Calculated properties

Within DFT-r2SCAN, Ni6Al3Si [P21/m] is found to have a reflectance (450 nm) of 42 %, a reflectance (550 nm) of 48 %, a reflectance (633 nm) of 53 % and a reflectance (650 nm) of 54 %.